K2HfWO6 (Fm-3m) | HSE06 (remark: doubtful) | electron effective mass m* 0.48 m_e
tin monoxide (SnO) (Pmn21), shear strain of +0.75% between the [100] and [010] directions | LDA | strain energy E_s 0.022 meV/atom | stress in shear 0.054 GPa